formula, symmetry, functional, result
NiIrGe2, "Pmc21, No. 26", r²SCAN, occupation n_3d per Ni atom 8.9; occupied Ni 3d band centre relative to EF -2.32 eV; occupation n_5d per Ir atom 8.1; occupied Ir 5d band centre relative to EF -3.26 eV; occupation n_4s per Ge atom 1.5; occupied Ge 4s band centre relative to EF -9.24 eV
Sc2HfNbN4, "P2/m, No. 10", r²SCAN, average Bader charge of Sc 1.79 e; average Bader charge of Hf 2.17 e; average Bader charge of Nb 1.86 e; average Bader charge of N -1.90 e
MgAuIn, "P-62m, No. 189", r²SCAN, Au 5d PDOS at EF (states/eV/Au atom) 0.077; In 5s PDOS at EF (states/eV/In atom) 0.15; In 5p PDOS at EF (states/eV/In atom) 0.53
La2MgAg4Sn3, "P-4m2, No. 115", r²SCAN, volume-normalised absorption cross-section of a small spherical particle in water over 400–700 nm 17 μm²/μm³; volume-normalised absorption cross-section of a small spherical particle in water over 700–1350 nm 7.1 μm²/μm³